Task: estimate the r²SCAN result for Bi₂CN₂O₂ (P-3m1).
Answer: orientationally averaged effective hole mass (harmonic average) 0.994 m_0, Voigt–Reuss–Hill shear modulus 25.16 GPa, E_Hill 69.94 GPa, elastic stiffness constant C11 141.3 GPa and elastic stiffness constant C12 74.97 GPa

Task: estimate the GGA-PBEsol result for Mn₂Fe₃Sn₃ (Pmmm).
Answer: volume 14.7 A^3/atom

Q: What does PET-OMAD-S (machine-learned potential) give for CsRbLi₂Br₄ (Imm2) ([100]–[010] shear strain: +1.2%)?
A: The strain energy is 0.069 meV atom⁻¹ and the shearing stress (τ) is 0.063 GPa.

Q: What does PET-OMat-S (machine-learned potential) give for Hf5MoC4N2 (C2/m)?
A: The volume is 11.9 A^3/atom.

Q: What does r²SCAN give for Zn₅HgSe₃Te₃ (P3m1) (under 1.5 GPa)?
A: The threshold energy for strong absorption (10 per micrometer) is 2.880 eV, the R at 589 nm is 24.96 %, the 589 nm refractive index is 2.980, the extinction coefficient at 589 nm is 0.210, the 193 nm refractive index is 1.960 and the extinction coefficient at 193 nm is 2.256.

Q: What does rMS-RPBEl give for Y₂Pt₃Pd₃ (Pmmm) ((001) plane strained biaxially by +3%)?
A: The electronic density of states near the Fermi level (within about 0.2 eV) is 0.747 states/eV per atom, the strain energy is 16.55 meV atom⁻¹ and the avg. in-plane stress (+ = tension) is 4.696 GPa.

Task: estimate the PET-OMat-S (machine-learned potential) result for AlMnNi2C (P4/mmm).
Answer: Voigt–Reuss–Hill shear modulus 107.4 GPa, E_Hill 277.5 GPa, elastic stiffness constant C11 399.6 GPa, elastic stiffness constant C12 126.8 GPa, elastic stiffness constant C13 114.7 GPa and elastic stiffness constant C33 497.2 GPa

Task: estimate the HSE result for CsKMoOF5 (Imm2) (-1% biaxial strain in the (010) plane).
Answer: maximum spin magnetic moment on a single atom 0.909 Bohr magnetons, strain energy 0.518 meV atom⁻¹ and avg. in-plane stress (+ = tension) -0.154 GPa

Q: What does HSE give for HgMoIr₂ (P4/mmm)?
A: The electronic density of states near the Fermi level (within about 0.2 eV) is 0.410 states/eV per atom and the average vF is 7.924 10⁵ m/s.

Q: What does r²SCAN give for Pt₂Cd₂SeTe₃ (I4/mmm)?
A: The calculated density is 9.579 g/cm³, the average nearest-neighbor distance ⟨dNN⟩ is 2.801 Å, the lattice parameter a is 5.735 Å, the unit-cell edge length c is 11.35 Å and the ⟨dNN⟩ (Pt site, 6-fold coordination) is 2.858 Å.

Q: What does LDA give for CoMn (P-3m1)?
A: The electronic density of states near the Fermi level (within about 0.4 eV) is 1.533 states/eV per atom, the spin polarization near EF is 7.17 % and the maximum spin magnetic moment on a single atom is 2.186 Bohr magnetons.

Task: estimate the r²SCAN result for Ta₅Pb₂C₃ (R-3m).
Answer: electronic density of states near the Fermi level (within about 0.2 eV) 0.440 states/eV per atom

Q: What does DD-r²SCANH give for NaTaF₆ (Fm-3m) ((111) plane strained biaxially by +1%)?
A: The calculated lowest direct band-gap energy E_dir is 13.07 eV.

Task: estimate the r²SCAN result for RbBeSb (P6₃/mmc).
Answer: elastic-constant Debye temperature TD 259.9 K

Task: estimate the GW (G₀W₀@PBE) result for galena (PbS) (Fm-3m).
Answer: calculated energy gap 0.72 eV
In experiments on PbS (Fm-3m), the band gap is 0.42 eV (NaCl type, 300 K, direct).

Task: estimate the B1WC result for CFN (Imm2) (under 2 GPa).
Answer: calculated energy gap 7.29 eV

Task: estimate the HSE result for BaCa₄Te₃Se₂ (Cm) ((010) plane strained biaxially by +2.4%).
Answer: volume 33.1 A^3/atom

Q: What does r²SCAN give for Hf₄Ni₃ (P6/mmm)?
A: The compression modulus is 150 GPa.

Q: What does OFR2 give for Rb2LiCdF6 (Fm-3m) (+1% biaxial strain in the (001) plane, other dimensions held)?
A: The electronic density of states near the Fermi level (within about 0.2 eV) is 0.751 states/eV per atom.

Q: What does PET-MAD-S 1.6 (machine-learned potential) give for La₃RhAl₃Sn₂ (P-62m)?
A: The elastic stiffness constant C44 is 53.99 GPa, the Voigt-Reuss-Hill Poisson ratio ν_VRH is 0.253, the longitudinal sound velocity vl (polycrystalline) is 4.240 km s⁻¹, the polycrystalline transverse sound velocity is 2.437 km s⁻¹ and the elastic-constant Debye temperature TD is 276.3 K.

Task: estimate the LAK result for In₄AlP₄Sb (Imm2) ((001) plane strained biaxially by +3%).
Answer: volume 28.0 A^3/atom

Q: What does r²SCAN give for Sc₆S₂OSe₆ (Imm2) (remark: doubtful)?
A: The orientationally averaged effective hole mass (harmonic average) is 3.911 m_0.

Task: estimate the HSE result for Sc4Ni3In (R-3m).
Answer: formation enthalpy -0.47 eV/atom

Q: What does r²SCAN give for CaRuFeP₂ (I-4m2) (constrained to the SrRuFeP₂ lattice)?
A: The electronic density of states near the Fermi level (within about 0.2 eV) is 0.463 states/eV per atom.

Q: What does HSE give for KNiO₆I (P312) (ε = +2.4% along [0001], all other strain components zero)?
A: The threshold energy for strong absorption (10 per micrometer) is 3.287 eV, the R at 589 nm is 12.90 %, the 589 nm refractive index is 2.121, the extinction coefficient at 589 nm is 0.000, the 193 nm refractive index is 1.492 and the extinction coefficient at 193 nm is 1.101.

Q: What does MGGAC give for Sr2IrInO6 (C2/m)?
A: The calculated energy gap is 0.00 eV.

Task: estimate the r²SCAN result for Ba3Mg6Pt3Ag2Au (Fmm2) (+3% biaxial strain in the (010) plane) (remark: doubtful: the average over energy may be far from the value at the Fermi level itself, and can even change the other way).
Answer: electronic density of states near the Fermi level (within about 0.4 eV) 0.420 states/eV per atom

Task: estimate the r²SCAN result for CaMgHg₂Al₂ (P-3m1).
Answer: formation enthalpy -0.27 eV/atom

Task: estimate the MACE-MPA-0 (machine-learned potential) result for Ca₄MgSe₅ (R-3m).
Answer: lowest zone-centre optic mode frequency (negative when imaginary) 54.86 cm⁻¹

Q: What does PET-OMat-S (machine-learned potential) give for Co6TaSi4 (P-6m2)?
A: The Voigt–Reuss–Hill shear modulus is 109.4 GPa, the E_Hill is 281.0 GPa, the elastic stiffness constant C11 is 342.9 GPa, the elastic stiffness constant C12 is 150.0 GPa, the elastic stiffness constant C13 is 151.1 GPa and the elastic stiffness constant C33 is 363.5 GPa.

Task: estimate the BEEF-vdW result for TaSn₃SSe₇ (P3m1) ((0001) plane strained biaxially by +1%).
Answer: volume 28.1 A^3/atom

Q: What does r²SCAN give for Ga₄AlN₂Sb₃ (R3m)?
A: The volume is 21.1 A^3/atom.